1. bare Ru(0001), reaction C3H8ClSi* + H2O → SiMe3Cl + OH* at a full inhibitor layer of chlorotrimethylsilane (bound by SiMe3Cl → SiC3H8Cl* + ½ H2; 1.9 per nm²), 1.57 nm² cell: optB88-vdW//r²SCAN+rVV10 (remark: r2SCAN+rVV10 missed its lab check on layers' densities and losses; a barrierless path may exist; other bonds change too; some of the layer's molecules broke further as it was packed; the reference surface relaxed to a lower form; the surface rearranged as it relaxed) highest barrier measured from an on-path minimum 0.56 eV